First-principles data

formula  symmetry  method  remark  energy relative to the Pnma structure [meV/atom]
PtSi  P6_3/mmc  DFT (PBEsol)  doubtful: it includes the strain energy of another functional's geometry  106.2
cubic SrZrO3  Pm-3m  MACE-MPA-0 (machine-learned potential)  -  55.22
beta-SnS  Cmcm  r2SCAN meta-GGA  doubtful: it includes the strain energy of another functional's geometry  26.30
rock-salt GeS  Fm-3m  r²SCAN+rVV10  -  101.3